adsorbate-free α-quartz SiO$_{2}$(0001) slab capped by siloxane linkages, reaction GaMe3 → GaMe2* + Me* (dissociative adsorption), 1.44 nm² surface cell
functional: HSE06-D3(BJ)//r2SCAN+rVV10 with a ωB97M-V cluster correction
remark: not checked against measurements
adsorption energy before reaction (negative if bound): -0.58 eV